DFT results

When a Zn atom (bonded to 3 O; to 4 O without the defect; 2.94 Å from the defect) at an O vacancy holding two H (charge +2; as one H on metal and a hydroxyl; the missing O was bonded to 2 Ga and 2 Zn; nearest metals Ga at 1.8 Å, Zn at 2.6 Å, Zn at 2.9 Å, Ga at 3.0 Å and Zn at 3.1 Å) in amorphous gallium zinc oxide with an atomic Ga:Zn ratio of 1:1 is calculated with DFT-r2SCAN (remark: not checked against measurements; a learned potential made the glass; without the cell's charged background, about 0.2 eV higher per unit of positive charge; with the core hole its sign may differ), the initial-state Zn 1s binding-energy shift (relative to its element's mean in the defect-free film) is 1.19 eV and the initial-state Zn 1s binding-energy shift (relative to the same atom without the defect) is 0.90 eV.
We ran DFT-r2SCAN on a Zn atom (bonded to 4 O; 3.03 Å from the defect) at interstitial H (charge -1; as a hydroxyl; nearest metals Zn at 2.3 Å, Zn at 2.4 Å, Ga at 3.0 Å, In at 3.0 Å and Zn at 3.0 Å) in low-density amorphous structure of InGaZnO4 at 5.53 grams per cubic centimetre (remark: not checked against measurements; a learned potential made the glass; metals trap two of the electrons, and in HSE06 such forms are almost never as stable as charge +1; includes a lasting rearrangement of the glass; without the cell's charged background, about 0.2 eV higher per unit of positive charge; with the core hole its sign may differ) and found that its initial-state Zn 1s binding-energy shift (relative to its element's mean in the defect-free film) is 0.04 eV and its initial-state Zn 1s binding-energy shift (relative to the same atom without the defect) is -0.40 eV.